With PET-OMAD-S (machine-learned potential), we obtain for neutral Al_i in orthorhombic ordered In0.5Al0.5As0.5Sb0.5 [Pmm2, orthorhombic] (32-atom simulation cell, with respect to the elemental phases) an energy of formation of 1.82 eV.
Calculations on neutral v_P (next to 4 Ga) in tetragonal AlGa2P3 [I-4m2, tetragonal] (30-atom simulation cell, with respect to the elemental phases) with r2SCAN (remark: doubtful: it includes the strain energy of another functional's geometry) yield an energy of formation of 4.05 eV.
With PBEsol, we obtain for neutral v_W (6-fold site) in monoclinic ordered Cd0.5Zn0.5WO4 [P2, monoclinic] (24-atom simulation cell, with respect to the elemental phases) an energy of formation of 17.10 eV.
With PET-OMAD-S (machine-learned potential), we obtain for neutral v_N in rhombohedral ordered Hf0.5Zr0.5N [R-3m, rhombohedral] (28-atom simulation cell, with respect to the elemental phases) an energy of formation of 3.33 eV.
Calculations on neutral P_Al (next to 3 As and 1 P) in rhombohedral ordered AlP0.5As0.5 [R3m, rhombohedral] (64-atom simulation cell, with respect to the elemental phases) with PET-OMat-S (machine-learned potential) yield an energy of formation of 2.42 eV.
Calculations on neutral As_Sb in CuPt-ordered GaAs0.5Sb0.5 (28-atom simulation cell, with respect to the elemental phases) with r2SCAN yield an energy of formation of -0.53 eV.
Calculations on a neutral H interstitial in Li4NI [R-3m] (24-atom cell, from the pure elements) with PBE yield an energy of formation of 0.54 eV.
Calculations on a neutral Mo vacancy (next to 2 S, 2 Se and 2 Te) in a sheet of Mo3SSe3Te2 (27-atom cell, from the pure elements) with MACE-MPA-0 (machine-learned potential) yield an energy of formation of 3.20 eV.
With PBEsol, we obtain for a neutral Au-on-Mn antisite in MnFeAuAl [F-43m] (32-atom cell, from the pure elements) an energy of formation of 0.35 eV.
Calculations on neutral v_Mo (site 1 of 2) in trigonal Ta2Mo2CN3 [P3m1, trigonal] (32-atom simulation cell, with respect to the elemental phases) with LDA (remark: doubtful: it includes the strain energy of another functional's geometry) yield an energy of formation of 2.80 eV.
With SevenNet-0+D3(BJ) (machine-learned potential), we obtain for neutral v_N (site 4 of 4) in orthorhombic ordered Sc0.875In0.125N [Cmmm, orthorhombic] (32-atom simulation cell, with respect to the elemental phases) an energy of formation of 4.09 eV.
With PBEsol, we obtain for neutral v_I in orthorhombic BaScO2I [Cmcm, orthorhombic] (30-atom simulation cell, with respect to the elemental phases) an energy of formation of 3.35 eV.
With PBEsol, we obtain for neutral v_Ga (site 1 of 3) in monoclinic ordered Ga0.6Al0.4N [Cm, monoclinic] (30-atom simulation cell, with respect to the elemental phases) an energy of formation of 7.57 eV.
With SevenNet-l3i5 (machine-learned potential), we obtain for neutral v_Pb (site 2 of 3) in monoclinic ordered PbS0.6Se0.4 [C2/m, monoclinic] (30-atom simulation cell, with respect to the elemental phases) an energy of formation of 1.44 eV.
Calculations on neutral v_Co in layered LiCoO2 [R-3m, rhombohedral] (28-atom simulation cell, with respect to the elemental phases) with PBEsol yield an energy of formation of 2.21 eV.
Calculations on neutral v_Sb in hexagonal ordered Sb0.5As1.5In [P-6m2, hexagonal] (24-atom simulation cell, with respect to the elemental phases) with LDA yield an energy of formation of 1.33 eV.
With MACE-MPA-0 (machine-learned potential), we obtain for neutral Zr_Nb in tetragonal ZrNbO4 [P-4m2, tetragonal] (24-atom simulation cell, with respect to the elemental phases) an energy of formation of -3.73 eV.
With LDA, we obtain for neutral v_O (next to 3 Mo) in hexagonal ordered W0.5Mo0.5O2 [P-6m2, hexagonal] (24-atom simulation cell, with respect to the elemental phases) (remark: doubtful: it includes the strain energy of another functional's geometry) an energy of formation of 5.19 eV.
Calculations on neutral v_O (site 5 of 5) in monoclinic ordered KTa0.5Nb0.5O3 [Pm, monoclinic] (30-atom simulation cell, with respect to the elemental phases) with PBEsol (remark: doubtful) yield an energy of formation of 5.70 eV.
Calculations on neutral N_i in tetragonal Li3Ti8O16 [P-4m2, tetragonal] (27-atom simulation cell, with respect to the elemental phases) with PBEsol yield an energy of formation of 2.48 eV.
Calculations on neutral v_O (site 2 of 2) in trigonal Ca6O4SeS [P-3m1, trigonal] (36-atom simulation cell, with respect to the elemental phases) with LDA (remark: doubtful: it includes the strain energy of another functional's geometry) yield an energy of formation of 6.91 eV.
With PBEsol+D3(BJ), we obtain for a neutral Zn vacancy (site 1 of 2) in Mg2Zn3O5 [Imm2] (30-atom cell, from the pure elements) (remark: doubtful: it includes the strain energy of another functional's geometry) an energy of formation of 6.61 eV.
With r2SCAN+rVV10, we obtain for a neutral Mo-on-Se antisite in MoSSe [P-6m2] (24-atom cell, from the pure elements) an energy of formation of 4.75 eV.
With LDA, we obtain for neutral v_N (site 2 of 4) in rhombohedral Sc3Al2GaN6 [R3, rhombohedral] (24-atom simulation cell, with respect to the elemental phases) (remark: doubtful: it includes the strain energy of another functional's geometry) an energy of formation of 5.06 eV.